First-principles data

| compound | space group | method | minimum first-shell coordination distance d<sub>min</sub> of Al [Å] | maximum first-shell bond length around aluminum [Å] |
|---|---|---|---|---|
| Ga<sub>2</sub>Al<sub>4</sub>PNAs<sub>4</sub> | Cm | HSE06 | 1.929 | 2.418 |